Calculations on ZnSiO$_{3}$ (Imm2, orthorhombic) (-3% uniaxial strain along [010]) with DFT (PBE) yield a first-shell Zn bond distance (max.) of 2.041 angstrom and an average transverse strain of 0.570 %.
With DFT (PBEsol), we obtain for CdZn$_{2}$O$_{3}$ (Imm2, orthorhombic) (+3% biaxial strain in the (001) plane) a first-shell Zn bond distance (max.) of 1.994 angstrom and a lattice strain Δd/d$_{0}$ of the (001) planes of -5.079 %.
Calculations on Ca$_{4}$Mg$_{7}$Zn (Amm2, orthorhombic) with DFT (PBEsol) yield a first-shell Zn bond distance (max.) of 3.557 angstrom.